With rigid-ion Morse (force field), we obtain for MgZnO2 (P3m1, trigonal) (-0.8% [0001] uniaxial strain) an atomic volume of 11.8 A^3/atom. Calculations on GeBi2Se2Te2 (R3m) with PW91 yield an atomic volume of 30.2 A^3/atom.